At the r2SCAN+rVV10 level, KAcSeS (R3m) shows a per-atom electron population of the occupied K(3p) states of 6.0, a DOS-weighted average of E − E_VBM over occupied K 3p states of -12.56 eV, a per-atom electron population of the occupied Ac(6d) states of 1.8, a per-atom electron population of the occupied Ac(5f) states of 0.5, a DOS-weighted average of E − E_VBM over occupied Ac 5f states of -1.60 eV and a per-atom electron population of the occupied Se(4p) states of 4.8.
According to r2SCAN meta-GGA, Zr₃Fe₂Co (Cmmm) has a mean atoms-in-molecules (AIM) charge on Zr of 1.28 e, a mean atoms-in-molecules (AIM) charge on Fe of -1.26 e and a mean atoms-in-molecules (AIM) charge on Co of -1.30 e.
At the r2SCAN meta-GGA level, CaBiTaO₆ (P3̄1c) shows an effective mass of conduction electrons within the a–b plane of 0.52 m_e and an electron effective mass me* along the c direction of 11 m_e.
According to r2SCAN meta-GGA, Pd8AuAs2 (C2/m) has a bare Drude plasma energy of 3.88 eV, a minimum principal-axis bare plasma energy ħω_p,min of 3.71 eV, a localised surface plasmon Q factor (−ε1/ε2) for 633 nm light of 0.25, a solar absorptance at zero transmittance of 39 %, a fraction of daylight transmitted by a 10-nm-thick film of 26 % and a width of the energy range where the principal components of Re ε differ in sign of 0.00 eV.
According to r2SCAN meta-GGA, Zr₇Co₂Rh₂ (Imm2) has a per-atom electron population of the occupied Zr(4d) states of 3.1, a centroid of the occupied Zr 4d PDOS (EF = 0) of -2.02 eV, a per-atom electron population of the occupied Co(3d) states of 7.9, a centroid of the occupied Co 3d PDOS (EF = 0) of -2.16 eV, a per-atom electron population of the occupied Rh(4d) states of 8.3 and a centroid of the occupied Rh 4d PDOS (EF = 0) of -3.07 eV.
At the r2SCAN+rVV10 level, SrAuBi₂ (Cmcm) shows a real part of the dielectric function at 633 nm of 2.3 and an imaginary part of the relative permittivity at 633 nm of 19.
At the r2SCAN meta-GGA level, SrPd₃As₂ (C2/m) shows a plasma frequency of 3.06 eV, a √⟨v_F²⟩ of 3.78 ×10⁵ m/s, a ρ0λ product of 21.5 ×10⁻¹⁶ Ω m², a plasma frequency along the direction where it is lowest of 2.52 eV, a largest intraband plasma frequency of 3.70 eV and a resistivity–mean free path product along the best axis of 16.1 ×10⁻¹⁶ Ω m².
According to r2SCAN meta-GGA, the 119Sn Mössbauer spectrum of La6In5Sn (Cmmm) has a Sn isomer shift relative to CaSnO₃ or SnO₂ of 2.06 mm/s, a quadrupole splitting ΔEQ of Sn of -0.20 mm/s, a Vzz at the Sn nucleus of 2.40 ×10²¹ V/m² and an asymmetry parameter of the electric field gradient at Sn of 0.29.
At the r2SCAN meta-GGA level, Li₂SrSbH (Cmcm) shows a closest Li–H contact distance of 1.85 Å, a closest Li–Sb contact distance of 2.77 Å and a closest Sr–H contact distance of 3.09 Å.
According to r2SCAN meta-GGA, Tl2Zr(PO4)2 (P-3) has a per-atom electron population of the occupied P(3p) states of 1.0, a DOS-weighted average of E − E_VBM over occupied P 3p states of -4.96 eV, a per-atom electron population of the occupied O(2p) states of 5.0 and a DOS-weighted average of E − E_VBM over occupied O 2p states of -2.56 eV.
According to r2SCAN+rVV10, Cs3Sm2TmSe6 (C2/m) has a formation energy per atom of -2.03 eV atom⁻¹.
According to r2SCAN meta-GGA, Ca₂Rh (C2/m) has an interband ε2 at 3 eV of 9.2 and an interband ε2 at 5 eV of 3.2.
At the r2SCAN meta-GGA level, Sc₄OsCl₄ (C2/c) shows an electron effective mass of 4.60 m_e.
At the r2SCAN meta-GGA level, Mg₃PtAu₂Ga₃ (P6̄2m) shows a per-atom electron population of the occupied Pt(5d) states of 9.0, a centroid of the occupied Pt 5d PDOS (EF = 0) of -3.97 eV, a per-atom electron population of the occupied Au(5d) states of 9.7, a centroid of the occupied Au 5d PDOS (EF = 0) of -5.35 eV, a per-atom electron population of the occupied Ga(4s) states of 1.4 and a centroid of the occupied Ga 4s PDOS (EF = 0) of -6.45 eV.
According to r2SCAN meta-GGA, Er₁₀Ru₁₀C₁₉ (Cm) has a plasma frequency of 1.85 eV, a √⟨v_F²⟩ of 2.08 ×10⁵ m/s, a ρ0λ product of 36.8 ×10⁻¹⁶ Ω m², a plasma frequency along the direction where it is lowest of 0.54 eV, a largest intraband plasma frequency of 2.89 eV and a resistivity–mean free path product along the best axis of 17.3 ×10⁻¹⁶ Ω m².
At the r2SCAN meta-GGA level, La₂MnZnN (P4/mmm) shows a per-atom electron population of the occupied La(5d) states of 2.3, a centroid of the occupied La 5d PDOS (EF = 0) of -1.95 eV, a per-atom electron population of the occupied La(4f) states of 0.2, a centroid of the occupied La 4f PDOS (EF = 0) of -1.75 eV, a per-atom electron population of the occupied Mn(3d) states of 5.4 and a centroid of the occupied Mn 3d PDOS (EF = 0) of -3.09 eV.